Simulation summary

| crystal | space group | case | functional | remark | result |
|---|---|---|---|---|---|
| ordered GaP0.125As0.875 | P2 | Al_Ga center (site 3 of 4), substitution level 1/16 | DFT (PBEsol) | - | ΔE_sub -0.24 eV |
| (110) Nb4Ru surface | C2/m | t_film = 12.7 Å | WC | doubtful: it includes the strain energy of another functional's geometry | γ_surf 2.90 J m⁻² |
| SrCuZn2Ga | Imm2 | - | DFT (PBEsol) | - | atomic volume 18.9 Å3/atom |
| TlMnSbI6 | P312 | - | HSE06 hybrid DFT | - | maximum atom-resolved spin moment 4.704 Bohr magnetons |